compound	space group	system	method	result
α-vanadium oxysulfate	-	-	r²SCAN+U	modulus of rigidity 49 GPa; Young's modulus of elasticity 112 GPa
CdIr2Se4	Fd-3m, No. 227	temperature: 300, grain: 50	HSE06 hybrid DFT	lattice thermal conductivity along the most conductive direction at 300 K from the Boltzmann transport equation with HSE06 18.78 W/m·K; mean phonon thermal conductivity κph at 300 K for isotopically pure material (Boltzmann transport, HSE06) 19.27 W/m·K; proportion of heat-carrying phonon scattering due to 4-phonon interactions at 300 K (Peierls-Boltzmann equation, HSE06 hybrid functional) 5.6 %; κ-weighted median phonon MFP (HSE06, BTE, 300 K) 226.9 nm; HSE06 lattice thermal conductivity in the a direction at 300 K from the phonon BTE 18.78 W/m·K; bb component of the lattice thermal conductivity tensor at 300 K (BTE with HSE06 force constants) 18.78 W/m·K